Q: What does HSE06-D3(BJ)//r2SCAN+rVV10 with a ωB97M-V cluster correction give for the etch step (*O)3Si(NH2) + HF(g) + HF(g) → (*O)2SiF(NH2) + *OH + HF(g) (HF breaking the Si-O back bond, with a second HF as the proton's relay) on (101) α-cristobalite SiO₂ bearing 4.9 NH₂ groups per nm² (1.63 nm² supercell) (remark: not checked against measurements; a better way to the gas may need less; the surface is metastable, as it has a lower form)?
A: The desorption energy of the gaseous product is 0.58 eV.

Q: What does r2SCAN+rVV10 give for a surface Cu atom (bonded to H and 9 Cu, and to O of the adsorbate; 0.2 Å above the adsorbate-free surface's top heavy atom) beside the adsorbed product of the step OH* → O* + H* (earlier: OH is adsorbed alone) on bare Cu(111) surface (areal coverage of 1.14 per square nanometer) (remark: the product may have lower forms)?
A: The bond length Cu-H is 1.73 Å, the shortest bond length Cu-Cu is 2.47 Å, the longest bond length Cu-Cu is 2.66 Å and the bond length Cu-O (to the adsorbate) is 1.89 Å.